{"compound": "ScGaAlN3", "space_group": "P-3m1", "method": "PBEsol", "bulk elastic modulus [GPa]": 231}
{"compound": "CdMg5S4Te2", "space_group": "P3m1", "method": "PBEsol", "remark": "without LO-TO splitting", "top zone-centre optical mode [1/cm]": 378}
{"compound": "Cu3TaSe3Te", "space_group": "R3m", "method": "r²SCAN", "volumetric mass density [g/cm^3]": 6.455, "mean NN distance [Å]": 2.462, "lattice parameter a [Å]": 8.195, "c-axis lattice parameter [Å]": 9.769, "mean Se–neighbor distance (4 nearest neighbors) [Å]": 2.452}
{"compound": "LaAlCN2O2", "space_group": "P3m1", "method": "vdW-DF3-opt1", "directionally averaged hole effective mass (harmonic mean) [m0]": 1.655}
{"compound": "Sr6SeSTe4", "space_group": "C2/m", "method": "HSE06", "theoretical band gap [eV]": 2.48}
{"compound": "Nb5Pb", "space_group": "Cmmm", "method": "r2SCAN+SOC", "N(E) within ~0.2 eV of EF [states/eV per atom]": 0.792}
{"compound": "ordered Hf0.75Zr0.25O2", "space_group": "C2/m", "method": "r²SCAN", "lowest optical-branch frequency at the BZ center (negative for an imaginary mode) [1/cm]": 84.67, "mean phonon thermal conductivity κph at a temperature of 300 K [W/(m·K)]": 17.53, "average κL at room temperature (isotopically pure) [W/(m·K)]": 17.65}
{"compound": "Ga3Al2Bi3Sb2", "space_group": "C2", "system": "+0.8% biaxial strain in the (001) plane", "method": "HSE06", "theoretical band gap [eV]": 0.00}